Computed values

Crystal & Space group & System & Functional & Total magnetic moment in charge state +2 [μB] & Total magnetic moment in charge state 0 [μB] & Total magnetic moment in charge state -1 [μB] & Total magnetic moment in charge state -2 [μB] \\
\hline
α-Al2O3 & R-3c & Ge on Al's site next to Hf on Al's site & HSE06 & 0 & 0 & 1 & 0 \\